r2SCAN gives zirconium digermanide in Fddd a ρ of 7.23 g/cm³, an energy relative to competing phases of 91 meV/atom, an E_coh per atom of 5.01 eV/atom and a total DOS at the Fermi energy of 0.32 per eV per atom.
r²SCAN+U predicts that VCaSi₄O₁₁ in Pna2₁ has a ρ of 2.42 g/cm³ and an energy relative to competing phases of 59 meV/atom.
r2SCAN predicts that MoLiS₂ in P1̄ has a ρ of 4.50 g/cm³, an energy relative to competing phases of 12 meV/atom and an E_coh per atom of 4.42 eV/atom.
r2SCAN gives AlLuB₄ in Cmmm a ρ of 6.95 g/cm³, an energy relative to competing phases of -39 meV/atom, an E_coh per atom of 5.98 eV/atom and a total DOS at the Fermi energy of 0.11 per eV per atom.
r2SCAN gives TiLu₂O₅ in Cmcm a ρ of 7.15 g/cm³, an energy relative to competing phases of 64 meV/atom and an E_coh per atom of 7.08 eV/atom.
r2SCAN predicts that RhTcHf₂ in Fm3̄m has a ρ of 13.55 g/cm³, an energy relative to competing phases of 12 meV/atom, an E_coh per atom of 6.93 eV/atom and a total DOS at the Fermi energy of 0.35 per eV per atom.
r2SCAN gives BaAu3Ge in I4mm a ρ of 11.33 g/cm³, an energy relative to competing phases of 22 meV/atom, an E_coh per atom of 3.80 eV/atom and a total DOS at the Fermi energy of 0.45 per eV per atom.
r2SCAN gives In₉Ag₄Sr₁₁ in Cmmm a ρ of 5.42 g/cm³, an energy relative to competing phases of 33 meV/atom, an E_coh per atom of 2.66 eV/atom and a total DOS at the Fermi energy of 0.38 per eV per atom.
r²SCAN+rVV10 predicts that Sn₂SbTe₄ in C2/m has a ρ of 6.19 g/cm³, an energy relative to competing phases of 57 meV/atom, an E_coh per atom of 2.98 eV/atom and a total DOS at the Fermi energy of 0.35 per eV per atom.
r2SCAN predicts that Y2Ir5B4 in Fmmm has a ρ of 12.97 g/cm³, an energy relative to competing phases of -7 meV/atom, an E_coh per atom of 7.06 eV/atom and a total DOS at the Fermi energy of 0.28 per eV per atom.
r²SCAN+rVV10 gives Cd₃HgTe₄ in I4̄2m a ρ of 6.27 g/cm³, an energy relative to competing phases of 3 meV/atom and an E_coh per atom of 2.25 eV/atom.
r2SCAN predicts that NiLiSb₂ in P3̄m1 has a ρ of 6.40 g/cm³, an energy relative to competing phases of 6 meV/atom, an E_coh per atom of 3.21 eV/atom and a total DOS at the Fermi energy of 0.25 per eV per atom.
r2SCAN predicts that Ga₂CuAsSe₂ in I4̄m2 has a ρ of 5.45 g/cm³, an energy relative to competing phases of 12 meV/atom and an E_coh per atom of 3.44 eV/atom.
r2SCAN predicts that shortite Na₂Ca₂C₃O₉ has a ρ of 2.64 g/cm³, an energy relative to competing phases of -12 meV/atom and an E_coh per atom of 5.66 eV/atom. In the lab, Na2Ca2C3O9 (Amm2) shows a density of 2.6 g/cm³ (shortite, microbalance).
r²SCAN+rVV10 predicts that InGeTe in R-3m has a ρ of 5.61 g/cm³, an energy relative to competing phases of 38 meV/atom, an E_coh per atom of 3.32 eV/atom and a total DOS at the Fermi energy of 0.01 per eV per atom.
r²SCAN+rVV10 predicts that zinc blende magnesium telluride has a ρ of 3.77 g/cm³, an energy relative to competing phases of -494 meV/atom and an E_coh per atom of 3.18 eV/atom. When MgTe (phase not stated) is measured, the cohesive energy is 571 kJ/mol, or 2.96 eV per atom (heats of formation). When MgTe (wurtzite, P63mc) is measured, the density is 3.85 g/cm³.
r²SCAN+rVV10 gives Ag2SnTeSe2 in Cmc21 a ρ of 5.88 g/cm³, an energy relative to competing phases of 61 meV/atom and an E_coh per atom of 3.15 eV/atom.
r2SCAN predicts that GdNaI₄ in P2/c has a ρ of 4.54 g/cm³, an energy relative to competing phases of 29 meV/atom and an E_coh per atom of 3.24 eV/atom.
r2SCAN gives Sn₂GaNi₃ in P6/mmm a ρ of 8.29 g/cm³, an energy relative to competing phases of 41 meV/atom, an E_coh per atom of 4.10 eV/atom and a total DOS at the Fermi energy of 0.44 per eV per atom.
r²SCAN+U predicts that Ti₂Fe₃Li₅O₁₀ in P1̄ has a ρ of 4.10 g/cm³ and an energy relative to competing phases of 35 meV/atom.
r2SCAN gives CuIrO4 in Cmmm a ρ of 8.65 g/cm³, an energy relative to competing phases of 20 meV/atom, an E_coh per atom of 4.47 eV/atom and a total DOS at the Fermi energy of 0.30 per eV per atom.
r²SCAN+rVV10 gives HfGe₂O₆ in P4₂/mnm a ρ of 7.50 g/cm³, an energy relative to competing phases of 110 meV/atom and an E_coh per atom of 6.01 eV/atom.
r²SCAN+rVV10 gives La4Sb3O4 in I4/mmm a ρ of 6.37 g/cm³, an energy relative to competing phases of 16 meV/atom, an E_coh per atom of 6.05 eV/atom and a total DOS at the Fermi energy of 0.19 per eV per atom.
r2SCAN gives Er4O4S3 in Amm2 a ρ of 7.68 g/cm³ and an energy relative to competing phases of 30 meV/atom.